DFT results

[r2SCAN] NiAl8 (I4/mmm): shear elastic modulus = 41.3 GPa, modulus of elasticity in tension = 110 GPa, Poisson's ratio ν = 0.33, crystal density = 3.37 g/cc, B = 106 GPa, universal elastic anisotropy (A_U) = 0.20
[r2SCAN] Sr2ZnIn2 (C2/m): shear elastic modulus = 20.2 GPa, modulus of elasticity in tension = 51.0 GPa, Poisson's ratio ν = 0.26, crystal density = 5.14 g/cc, B = 35.3 GPa, universal elastic anisotropy (A_U) = 0.29
[r2SCAN+rVV10] Au3VSe4 (P-43m): shear elastic modulus = 14.3 GPa, modulus of elasticity in tension = 37.9 GPa, Poisson's ratio ν = 0.32, crystal density = 7.54 g/cc, B = 35.6 GPa, universal elastic anisotropy (A_U) = 0.36
[r2SCAN+rVV10] Ba6RhAu (C2/m): shear elastic modulus = 7.5 GPa, modulus of elasticity in tension = 18.7 GPa, Poisson's ratio ν = 0.25, crystal density = 4.71 g/cc, B = 11.8 GPa, universal elastic anisotropy (A_U) = 0.65